{"compound": "Sr/InSe monolayer with one upper-face Se monovacancy (one Sr atom, no substrate)", "system": "adsorbed from above", "method": "r²SCAN+rVV10", "Bader charge of Sr [e]": 1.48, "Sr magnetic moment (Hirshfeld) [μB]": 0.00, "total magnetisation [μB]": 0.0, "shortest strontium–selenium distance [Å]": 2.97, "shortest strontium–indium distance [Å]": 3.31}